Simulation summary

crystal  symmetry  case  theory  remark  result
Al(CH3)2Cl adsorbed on the mixed aluminum/rhodium-terminated (110) face of RhAl already covered with 3.0 PF3 species per square nanometer  -  surface cell area 1.01 nm²  rev-vdW-DF2  -  minimum adsorbate–surface Al–Rh distance 2.52 Å; shortest bond between an Al atom of the adsorbate and an Al atom of the surface 2.91 Å; minimum adsorbate–surface C–Rh distance 2.24 Å; minimum adsorbate–surface Cl–Al distance 2.55 Å; longest aluminum-carbon bond length in the adsorbate 2.42 Å; internal Al-Cl bond length of the adsorbate 2.27 Å
GaN (gallium mononitride)  -  vacancy-Li pair (v_N–Li_Ga), charge 0, spin 1/2, about Cs symmetry, nucleus: Ga with 4 N at 1.94 to 1.97 Å, 3.08 Å from the atom with the most spin, mean of 2 alike  r2SCAN on HSE06 geometries  this charge is never the stable one  ⁶⁹Ga quadrupole coupling constant 7.86 MHz; N↑ − N↓ in the atom's Voronoi cell 0.004 electrons
perovskite KTaO3  -  (110) film at +2% biaxial strain, space group Cmm2, pseudocubic axes a ≤ b  r2SCAN+rVV10  not checked against measurements  mean Ta polar displacement along the a axis 0.000 Å; average b-axis polar displacement of tantalum atoms 0.000 Å; average polar displacement of Ta along c 0.106 Å
W2C (tungsten hemicarbide)  P-31m  Ga in solid solution, chemical potentials bounded by the elemental phases or spontaneous vacancy formation, competing compounds not considered  r2SCAN  this method missed its lab check  activation energy for W-vacancy-mediated diffusion at equilibrium under W-rich conditions, referenced to the most stable site 3.86 eV; equilibrium activation energy Q for diffusion via W vacancies in the C-rich limit, measured from its lowest-energy site 3.82 eV